TaMoS₂Te₂ (#8), nanosheet, 2-layer-thick film
functional: DFT (LDA)
remark: doubtful
work function: 5.28 eV

Zr₂TiN₃ (001) surface (#71), 14.1 Å thick film
functional: DFT (PBEsol)
work function: 2.92 eV

Pd₂AgSn₂ (112̄0) surface (#156), 6.7 Å thick film
functional: DFT (PBEsol)
work function: 4.51 eV

FeCoB₂ (010) surface (#26), 3.9 Å thick film
functional: DFT (PBEsol)
work function: 4.73 eV